Simulation summary

Crystal	Symmetry	Case	Method	Remark	⁹¹Zr dipolar hyperfine term T (A∥ = a_iso + 2T) [MHz]
m-ZrO₂	-	O vacancy, charge -1, spin 1/2, on the O site with 4 Zr at a mean 2.21 Å, about C1 symmetry, nucleus: Zr with 6 O at 2.11 to 2.22 Å, 3.31 Å from the atom with the most spin	PBEsol on HSE06 geometries	hardly checked against measurements for such a metal; the orbital term is left out, and may be large; the isotropic part lacks core polarization	-7.55
HfZrO₄	No. 7	O vacancy adjacent to H in an interstitial position, polar orthorhombic phase, Hf and Zr in alternate (001) planes, charge -2, spin 1/2, on the O site with 1 Hf and 2 Zr at a mean 2.11 Å, about C1 symmetry, nucleus: Zr with 1 H at 1.99 Å and 6 O at 2.12 to 2.48 Å, with the most spin	DFT-HSE06	hardly checked against measurements for such a metal; the orbital term is left out, and may be large; the isotropic part lacks core polarization	-13.5